First-principles data

Cu₂ZnHfTe₄ (space group P4̄2m) by HSE06 => theoretical band-gap energy 2.1 eV
CN grafted onto the Si-polar (111) surface of 3C-SiC strained by −3% by LDA (remark: counted from the hydrogen-terminated face) => change in surface stress -3.36 N/m
Cs₂NiCuAs₂ (space group Pmc2₁), (010) facet, alternative slab cut by r2SCAN => surface energy per unit area 0.2 J/m²
chalcopyrite copper aluminium diselenide, (110) facet by HSE06, with the vacuum from r2SCAN+rVV10 => HSE06 ionization potential 5.97 eV, hybrid-functional (HSE06) electron affinity at the most stable facet 3.64 eV